First-principles data

| formula | symmetry | method | DOS at E_F [per eV per atom] |
|---|---|---|---|
| Y₈C₃O | R3̄m | r²SCAN+rVV10 | 0.57 |